Computed values

layered hexagonal (held flat) Al0.75Sc0.25N with Ca on 4.17% of the cation sites and Zr on 4.17% of the cation sites, stress-free, one quasi-random Al32Sc12Zr2Ca2N48 cell | r2SCAN+rVV10 (remark: not checked against measurements) | relative energy (wurtzite phase = 0): 98.0 meV per formula unit
magnesium and niobium co-doped zinc blende GaN, 8.33 at.% Mg and 4.17 at.% Nb on the cation sublattice, cell and ions relaxed to zero stress, single Ga42Mg4Nb2N48 SQS cell | DFT (LDA) (remark: not checked against measurements) | relative energy (wurtzite phase = 0): 51.0 meV per formula unit
layered h-AlN (constrained flat) with 25% In on the cation sublattice and the dopants restricted to every other c-plane, σ = 0, Al36In12N48 supercell | DFT (LDA) (remark: not checked against measurements) | relative energy (wurtzite phase = 0): 354.2 meV per formula unit
(Mg, V) co-doped layered hexagonal AlN with 4.17% Mg and 2.08% V on the cation sites, layers held flat, cell and ions relaxed to zero stress, single Al45Mg2VN48 SQS cell | DFT-PBEsol (remark: not checked against measurements) | relative energy (wurtzite phase = 0): 153.4 meV per formula unit
zinc blende ZnO with Sr on 16.7% of the cation sites, stress-free, one quasi-random Zn40Sr8O48 cell | DFT-PBEsol (remark: not checked against measurements) | relative energy (wurtzite phase = 0): 27.7 meV per formula unit
rs-GaN doped with 4.17 cation% Mg and 4.17 anion% O, cell and ions relaxed to zero stress, single Ga46Mg2N46O2 SQS cell | DFT-PBEsol (remark: the same calculation in r2SCAN+rVV10 missed its lab check) | relative energy (wurtzite phase = 0): 782.8 meV per formula unit
ZB Al0.75Sc0.25N containing 8.33% boron (cation basis), cell and ions relaxed to zero stress, single Al32Sc12B4N48 SQS cell | DFT-PBEsol (remark: not checked against measurements) | relative energy (wurtzite phase = 0): 86.2 meV per formula unit
rock salt-type GaN:Mg,Ti (4.17% Mg, 4.17% Ti, relative to all cations), cell and ions relaxed to zero stress, single Ga44Mg2Ti2N48 SQS cell | r2SCAN+rVV10 (remark: this method missed its lab check) | relative energy (wurtzite phase = 0): 773.5 meV per formula unit
cubic zinc-blende Zn0.67Mg0.33O with Y substituted on 8.33% of the cation sites and 4.17% of the cation sites left vacant for charge compensation, cell and ions relaxed to zero stress, single Zn26Mg16Y4O48 SQS cell | HSE06 on r2SCAN+rVV10 geometries (remark: not checked against measurements) | relative energy (wurtzite phase = 0): 32.3 meV per formula unit
(Mg, Ta) co-doped layered hexagonal GaN with 25% Mg and 12.5% Ta on the cation sites, layers held flat, cell and ions relaxed to zero stress, single Ga30Mg12Ta6N48 SQS cell | HSE06 on r2SCAN+rVV10 geometries (remark: not checked against measurements) | relative energy (wurtzite phase = 0): 218.2 meV per formula unit
Al0.75Sc0.25N, layered hexagonal, buckling suppressed by constraint, Ga dopant on 16.7% of cation sites, cell and ions relaxed to zero stress, single Al28Sc12Ga8N48 SQS cell | HSE06 on r2SCAN+rVV10 geometries (remark: not checked against measurements) | relative energy (wurtzite phase = 0): 166.0 meV per formula unit
layered hexagonal (held flat) AlN with Dy on 8.33% of the cation sites, stress-free, one quasi-random Al44Dy4N48 cell | DFT-r2SCAN (remark: not checked against measurements) | relative energy (wurtzite phase = 0): 232.9 meV per formula unit
Al0.75Sc0.25N:Ti with compensating cation vacancies, layered hexagonal with the layers fixed flat, cation-site fractions 18.8% Ti and 6.25% vacant, cell and ions relaxed to zero stress, single Al24Sc12Ti9N48 SQS cell | r2SCAN+rVV10 (remark: not checked against measurements) | relative energy (wurtzite phase = 0): 18.7 meV per formula unit
AlN, layered hexagonal, buckling suppressed by constraint, Ga dopant on 8.33% of cation sites, cell and ions relaxed to zero stress, single Al44Ga4N48 SQS cell | DFT-PBEsol (remark: not checked against measurements) | relative energy (wurtzite phase = 0): 221.5 meV per formula unit
zinc blende Al0.67Sc0.33N with Ca on 4.17% of the cation sites and Si on 4.17% of the cation sites, stress-free, one quasi-random Al28Sc16Si2Ca2N48 cell | HSE06 on r2SCAN+rVV10 geometries (remark: not checked against measurements) | relative energy (wurtzite phase = 0): 103.0 meV per formula unit
zb-AlN supercell whose cation sublattice is 8.33% magnesium and whose anion sublattice is 8.33% oxygen, cell and ions relaxed to zero stress, single Al44Mg4N44O4 SQS cell | r2SCAN+rVV10 (remark: not checked against measurements) | relative energy (wurtzite phase = 0): 43.5 meV per formula unit
GaN, layered hexagonal, buckling suppressed by constraint, Lu dopant on 4.17% of cation sites, cell and ions relaxed to zero stress, single Ga46Lu2N48 SQS cell | r2SCAN+rVV10 (remark: not checked against measurements) | relative energy (wurtzite phase = 0): 454.3 meV per formula unit
AlN, layered hexagonal, buckling suppressed by constraint, Gd dopant on 25% of cation sites, cell and ions relaxed to zero stress, single Al36Gd12N48 SQS cell | r2SCAN+rVV10 (remark: not checked against measurements) | relative energy (wurtzite phase = 0): 277.6 meV per formula unit
ZB Ga0.75Sc0.25N containing 12.5% indium (cation basis), cell and ions relaxed to zero stress, single Ga30Sc12In6N48 SQS cell | r2SCAN+rVV10 (remark: not checked against measurements) | relative energy (wurtzite phase = 0): 50.5 meV per formula unit
cubic rocksalt (B1) GaN with 25% scandium substitution on the cation sublattice, cell and ions relaxed to zero stress, single Ga36Sc12N48 SQS cell | HSE06 on r2SCAN+rVV10 geometries (remark: the same calculation in r2SCAN+rVV10 missed its lab check) | relative energy (wurtzite phase = 0): 545.8 meV per formula unit
layered h-GaN (constrained flat) with 16.7% Sc on the cation sublattice and the dopants restricted to every other c-plane, σ = 0, Ga40Sc8N48 supercell | r2SCAN+rVV10 (remark: not checked against measurements) | relative energy (wurtzite phase = 0): 344.5 meV per formula unit
zinc blende Al0.67Sc0.33N with O on 6.25% of the anion sites and compensating vacancies on 2.08% of the cation sites, cell and ions relaxed to zero stress, single Al31Sc16N45O3 SQS cell | DFT-r2SCAN (remark: not checked against measurements) | relative energy (wurtzite phase = 0): 116.3 meV per formula unit
ZB Ga0.75Sc0.25N containing 16.7% aluminum (cation basis), cell and ions relaxed to zero stress, single Ga28Sc12Al8N48 SQS cell | DFT-r2SCAN (remark: not checked against measurements) | relative energy (wurtzite phase = 0): 54.7 meV per formula unit
cubic rocksalt (B1) Al0.83Sc0.17N with 12.5% gadolinium substitution on the cation sublattice, cell and ions relaxed to zero stress, single Al34Sc8Gd6N48 SQS cell | HSE06 on r2SCAN+rVV10 geometries (remark: the same calculation in r2SCAN+rVV10 missed its lab check) | relative energy (wurtzite phase = 0): 269.5 meV per formula unit
zinc blende GaN with Ca on 12.5% of the cation sites and Hf on 12.5% of the cation sites, stress-free, one quasi-random Ga36Ca6Hf6N48 cell | DFT-r2SCAN (remark: not checked against measurements) | relative energy (wurtzite phase = 0): 36.7 meV per formula unit
rock salt ZnO with Mg on 25% of the cation sites, stress-free, one quasi-random Zn36Mg12O48 cell | HSE06 on r2SCAN+rVV10 geometries (remark: the same calculation in r2SCAN+rVV10 missed its lab check) | relative energy (wurtzite phase = 0): 153.1 meV per formula unit
ZnO, layered hexagonal, buckling suppressed by constraint, Cd dopant on 50% of cation sites, cell and ions relaxed to zero stress, single Zn24Cd24O48 SQS cell | DFT-r2SCAN (remark: not checked against measurements) | relative energy (wurtzite phase = 0): 68.1 meV per formula unit
calcium and zirconium co-doped zinc blende AlN, 12.5 at.% Ca and 12.5 at.% Zr on the cation sublattice, cell and ions relaxed to zero stress, single Al36Ca6Zr6N48 SQS cell | r2SCAN+rVV10 (remark: not checked against measurements) | relative energy (wurtzite phase = 0): 77.8 meV per formula unit
zb-AlN supercell whose cation sublattice is 4.17% titanium and whose anion sublattice is 4.17% carbon, cell and ions relaxed to zero stress, single Al46Ti2C2N46 SQS cell | DFT (LDA) (remark: not checked against measurements) | relative energy (wurtzite phase = 0): 47.1 meV per formula unit
zinc and vanadium co-doped zinc blende AlN, 4.17 at.% Zn and 2.08 at.% V on the cation sublattice, cell and ions relaxed to zero stress, single Al45Zn2VN48 SQS cell | r2SCAN+rVV10 (remark: not checked against measurements) | relative energy (wurtzite phase = 0): 54.2 meV per formula unit
Na-doped zincblende Zn0.67Mg0.33O (4.17% cation substitution) with charge-compensating vacancies on 2.08% of the O sites, cell and ions relaxed to zero stress, single Zn30Mg16Na2O47 SQS cell | r2SCAN+rVV10 (remark: not checked against measurements) | relative energy (wurtzite phase = 0): 35.3 meV per formula unit
zinc blende Al0.75Sc0.25N with Zn on 6.25% of the cation sites and compensating vacancies on 2.08% of the N sites, stress-free, one quasi-random Al33Sc12Zn3N47 cell | HSE06 on r2SCAN+rVV10 geometries (remark: not checked against measurements) | relative energy (wurtzite phase = 0): 106.9 meV per formula unit